formula	case	theory	remark	defect-induced Si 2p BE shift in the initial-state approximation (one atom, 1.2 Å from the defect center) [eV]	defect-induced Si 2p BE shift in the initial-state approximation (one atom, 1.4 Å from the defect center) [eV]	defect-induced O 1s BE shift in the initial-state approximation (one atom, 2.2 Å from the defect center) [eV]	initial-state O 1s BE shift due to the defect for the atom with the lower of 2 distinct values 2.3 Å from its center [eV]	average initial-state O 1s BE shift due to the defect for the 2 atoms in the higher-valued of 2 groups 2.3 Å from its center [eV]	defect-induced O 1s BE shift in the initial-state approximation (one atom, 2.6 Å from the defect center) [eV]
HfO2/SiO2 on Si0.75Ge0.25(001) strained to Si	O vacancy (charge 0; 2.2 Å into the amorphous SiO2 from the Si0.75Ge0.25/SiO2 interface at the channel's upper face; nearest its centre are Si at 1.2 Å, Si at 1.4 Å and O at 2.2 Å) in a stack	PBEsol on HSE06 geometries	atoms' shifts narrowly missed their lab check; one small model of the interface; the alloy is an ordered stand-in	-0.13	-0.10	0.01	0.00	0.10	-0.09